According to DD-PBE0 on HSE06 geometries, a complex of a scandium dopant on a silicon site and a scandium dopant on a silicon site in 4H-silicon carbide (4H polytype, charge -1, spin 1/2, on the quasi-cubic site of Si and the quasi-cubic site of Si, about C1 symmetry, nucleus: C with 4 Si at 1.87 to 1.90 Å, 2.92 Å from the atom with the most spin) has an isotropic HFCC for ¹³C of 9.82 MHz, a dipolar ¹³C hyperfine coupling constant T (A∥ = a$_{iso}$ + 2T) of 2.99 MHz and a Voronoi spin population of the atom of 0.025 electrons.
According to r2SCAN on HSE06 geometries, a complex of substitutional sulfur and substitutional beryllium in diamond (carbon) (charge -1, spin 1/2, about Cs symmetry, nucleus: C with 3 C at 1.51 Å and 1 Be at 1.61 Å, 2.54 Å from the atom with the most spin) (remark: in a test radical the isotropic part was over 25% off the all-electron value) has an isotropic HFCC for ¹³C of 24.7 MHz and a dipolar ¹³C hyperfine coupling constant T (A∥ = a$_{iso}$ + 2T) of 1.67 MHz.